{"formula": "VCrBr6", "case": "sheet", "xc": "WC", "remark": "doubtful: it includes the strain energy of another functional's geometry", "enthalpy of mixing from the two-dimensional end members CrBr₃ and VBr₃ of the same structure type [meV/atom]": 11.30}